HSE06 run on IrRuMoO6 (space group #164), under an applied pressure of 4 GPa finished: calculated band gap E_g = 0.00 eV
M06 run on Cu2ZnGeS4 (space group Ama2) finished: calculated band gap E_g = 2.29 eV [measured: Cu2ZnGeS4 (orthorhombic, Pmn21): band gap = 2.0 eV]
HSE06 run on Hf3VCo4 (space group P4/mmm), -1% biaxial strain in the (001) plane finished: total magnetic moment per atom = 0.65 μB per atom
HSE06 run on TiZrHf2O8 (space group #12), +0.5% equibiaxial strain in (001) finished: unit-cell parameter a = 9.542 Å, unit-cell edge length b = 6.346 Å, c-axis lattice parameter = 4.747 Å, density = 7.210 g/cm3, mean distance to the closest neighbouring atom = 2.011 Å, smallest first-neighbour distance of titanium = 1.971 Å
r2SCAN run on Pd3Cr (space group #139), under an applied pressure of 10 GPa finished: calculated band gap E_g = 0.00 eV
PBE+U run on K2MnFeF7 (space group Imma) finished: total magnetic moment per atom = 0.00 μB per atom
optB88-vdW+SOC run on Sn2Cr (space group #180) finished: total magnetic moment per atom = 1.15 μB per atom
PBEsol+SOC run on Ag3RuMg4 (space group #123) (remark: doubtful: it includes the strain energy of another functional's geometry) finished: heat of formation = -0.11 eV atom⁻¹
PBEsol run on SnAg2BeTe4 (space group #1) finished: mean atomic volume = 29.4 A^3/atom
r2SCAN run on BeCN2 (space group I-42d), +0.75% biaxial strain in the (001) plane finished: mean atomic volume = 9.5 A^3/atom
SevenNet-0 (machine-learned potential) run on MgSe (space group #160) finished: mean atomic volume = 27.0 A^3/atom
PBEsol run on CaSc2TiP4 (space group P2/m) finished: heat of formation = -1.26 eV atom⁻¹